| Compound | Space group | Theory | Remark | Result | lab value |
|---|---|---|---|---|---|
| HgBaF4 | P4/mmm | HSE | - | ρ_calc 6.742 g/cc; average nearest-neighbor distance ⟨dNN⟩ 2.500 Å; lattice parameter a 4.141 Å; c 5.944 Å; Ba-site bond length averaged over the 8 nearest neighbours 2.628 Å | - |
| Ba2SeSI2 | C2 | HSE | - | ρ_calc 4.556 g/cc; average nearest-neighbor distance ⟨dNN⟩ 2.984 Å; average distance between each S atom and its closest neighbour 2.240 Å; average distance between each Se atom and its closest neighbour 2.240 Å | - |
| Sr2Y2O5 | C2/m | HSE | - | ρ_calc 5.006 g/cc; average nearest-neighbor distance ⟨dNN⟩ 2.290 Å; lattice parameter a 12.06 Å; lattice parameter b 4.181 Å; c 6.967 Å; β (conventional cell) 125.1 ° | - |
| Ag3SbS2TeSe | P1 | r²SCAN | - | ρ_calc 5.537 g/cc; average nearest-neighbor distance ⟨dNN⟩ 2.511 Å; lattice parameter a 5.977 Å; lattice parameter b 6.047 Å; c 7.259 Å; average distance from Se to its 4 nearest neighbors 2.643 Å | - |
| Cd4Zn2SeS3Te2 | C2 | HSE | - | ρ_calc 5.160 g/cc; average nearest-neighbor distance ⟨dNN⟩ 2.535 Å; lattice parameter a 6.003 Å; lattice parameter b 18.05 Å; c 6.003 Å; β (conventional cell) 90.86 ° | - |
| NiRuSc2 | Fm-3m | r²SCAN | - | ρ_calc 6.518 g/cc; average nearest-neighbor distance ⟨dNN⟩ 2.744 Å; lattice parameter a 6.337 Å; Ni-site bond length averaged over the 8 nearest neighbours 2.744 Å | - |
| Gd4P3Sb | Cmmm | GGA-PBEsol | - | ρ_calc 7.237 g/cc; average nearest-neighbor distance ⟨dNN⟩ 2.849 Å; lattice parameter a 8.205 Å; lattice parameter b 11.57 Å; c 4.077 Å; Gd-site bond length averaged over the 6 nearest neighbours 2.894 Å | - |
| Mg2CaP2O8 | R-3 | r²SCAN | - | ρ_calc 3.343 g/cc; average nearest-neighbor distance ⟨dNN⟩ 1.709 Å; lattice parameter a 4.809 Å; c 20.73 Å; Ca-site bond length averaged over the 12 nearest neighbours 2.780 Å | - |
| Re3Si4 | I4/mmm | r²SCAN | - | ρ_calc 12.25 g/cc; average nearest-neighbor distance ⟨dNN⟩ 2.520 Å; lattice parameter a 3.056 Å; c 19.48 Å; average distance from the Re site to its first coordination shell 2.703 Å | - |
| VLiNaKTe4 | I-4 | r²SCAN | - | ρ_calc 3.783 g/cc; average nearest-neighbor distance ⟨dNN⟩ 2.774 Å; lattice parameter a 7.800 Å; c 9.097 Å; Te-site bond length averaged over the 3 nearest neighbours 2.817 Å | - |
| LuBaB2O6 | R-3 | GGA-PBEsol | - | ρ_calc 5.221 g/cc; average nearest-neighbor distance ⟨dNN⟩ 1.587 Å; lattice parameter a 5.203 Å; c 17.50 Å; Lu-site bond length averaged over the 6 nearest neighbours 2.183 Å | - |
| VNIBr3 | P-1 | rVV10 | - | ρ_calc 4.161 g/cc; average nearest-neighbor distance ⟨dNN⟩ 2.130 Å; lattice parameter a 6.416 Å; lattice parameter b 7.790 Å; c 8.121 Å; average distance from the Br site to its first coordination shell 2.531 Å | - |
| Ir4Al3Sc | Im-3m | GGA-PBEsol | - | ρ_calc 13.23 g/cc; average nearest-neighbor distance ⟨dNN⟩ 2.632 Å; lattice parameter a 6.079 Å; average distance from Sc to its 8 nearest neighbors 2.632 Å; average distance from Al to its 8 nearest neighbors 2.632 Å | - |
| Zr2WS3Se3 | P3m1 | r2SCAN+rVV10 | - | ρ_calc 5.759 g/cc; average nearest-neighbor distance ⟨dNN⟩ 2.556 Å; lattice parameter a 3.596 Å; c 18.00 Å; W-site bond length averaged over the 6 nearest neighbours 2.530 Å | - |
| GaZn2AuLa | I4mm | r²SCAN | - | ρ_calc 8.825 g/cc; average nearest-neighbor distance ⟨dNN⟩ 2.701 Å; lattice parameter a 4.329 Å; c 10.77 Å; La-site bond length averaged over the 18 nearest neighbours 3.466 Å | - |
| FeRu2In | R-3m | GGA-PBEsol | - | ρ_calc 10.72 g/cc; average nearest-neighbor distance ⟨dNN⟩ 2.654 Å; lattice parameter a 4.338 Å; c 10.63 Å; Fe-site bond length averaged over the 8 nearest neighbours 2.657 Å | - |
| Ta2O5 | C2/m | r²SCAN | doubtful: a label or description may not fit the structure that was computed | ρ_calc 5.984 g/cc | Ta2O5 (phase not stated): density = 8.2 g/cm³ (printed as specific gravity) |
| Hg8S3Se5 | R3m | r²SCAN | - | ρ_calc 7.712 g/cc; average nearest-neighbor distance ⟨dNN⟩ 2.618 Å; lattice parameter a 4.302 Å; c 84.44 Å; Hg-site bond length averaged over the 4 nearest neighbours 2.637 Å | - |
| AgRuSr2N | P4/mmm | r²SCAN | - | ρ_calc 5.927 g/cc; average nearest-neighbor distance ⟨dNN⟩ 2.505 Å; lattice parameter a 5.427 Å; c 3.787 Å; Ru-site bond length averaged over the 2 nearest neighbours 1.894 Å | - |
| MgPrZn | P-62m | GGA-PBEsol | - | ρ_calc 5.566 g/cc; average nearest-neighbor distance ⟨dNN⟩ 2.914 Å; lattice parameter a 7.266 Å; c 4.514 Å; Pr-site bond length averaged over the 15 nearest neighbours 3.419 Å | - |
| NbSi2C3 | P63mc | r²SCAN | - | ρ_calc 4.404 g/cc; average nearest-neighbor distance ⟨dNN⟩ 1.929 Å; lattice parameter a 3.156 Å; c 16.18 Å; Nb-site bond length averaged over the 4 nearest neighbours 2.079 Å | - |
| MoCs2OF5 | I4mm | HSE | - | ρ_calc 3.909 g/cc; average nearest-neighbor distance ⟨dNN⟩ 2.182 Å | - |
| NiSrF6 | R-3 | GGA-PBEsol | - | ρ_calc 4.016 g/cc; average nearest-neighbor distance ⟨dNN⟩ 1.868 Å; Sr-site bond length averaged over the 6 nearest neighbours 2.466 Å | - |
| Zn3PbSe2Te2 | R3m | r²SCAN | - | ρ_calc 5.873 g/cc; average nearest-neighbor distance ⟨dNN⟩ 2.606 Å; lattice parameter a 4.181 Å; c 45.75 Å; Pb-site bond length averaged over the 4 nearest neighbours 3.072 Å | - |